DFT results

r2SCAN gives the Cr2 O12 Ru1 Sr6 (001) surface in C2/m, #12 (terminated by 3 O, with 3 Sr beneath) an outer atoms move out from slab middle (O) of -0.03 Å.